Simulation summary

## monolayer MoSSe (Se side down) supported on Nb(110)
r2SCAN+rVV10 with HSE06 band edges results
remark: this method failed a lab check: a barrier's change between two contacts, against spectra
Schottky barrier Φ_n: 0.877 eV
Schottky barrier Φ_p: 1.07 eV

## Ag on In2AsP(001)
r2SCAN with HSE06 band edges results
remark: this method failed a lab check: a barrier's change between two contacts on one III–V crystal; this method failed a lab check: a barrier's change between two nitrides or other such compounds on Si or Ge
Schottky barrier Φ_n: -0.0267 eV
Schottky barrier Φ_p: 0.777 eV

## HfSi on BAs(001)
r2SCAN with HSE06 band edges results
remark: this method failed a lab check: a barrier's change between two contacts on one III–V crystal; this method failed a lab check: a barrier's change between two nitrides or other such compounds on Si or Ge
Schottky barrier Φ_n: 1.18 eV
Schottky barrier Φ_p: 0.586 eV

## hexagonal La(0001)/trigonal Hf2N2S(0001), coincidence cell 2
r2SCAN+rVV10 with HSE06 band edges results
remark: this method failed a lab check: a barrier's change between two metals on one substrate
Schottky barrier Φ_n: -0.246 eV
Schottky barrier Φ_p: 2.00 eV